With PBEsol on r2SCAN+rVV10 geometries, we obtain for a RuAl/Hf0.5Zr0.5O2/RuAl capacitor (polar Pca2_1 (001) film, (110) electrodes, short-circuited) (8 cation planes thick, ordered alloy, CsCl-type RuAl strained to fit the film, abrupt single-domain model, polarization counted from cubic fluorite, with 1/2 N added for each outermost cation at its top interface) (remark: not checked against measurements; such voltages were far off in lab checks, mostly with the wrong sign) a built-in potential difference at zero D field (electron SBH, top minus bottom) of -0.05 V.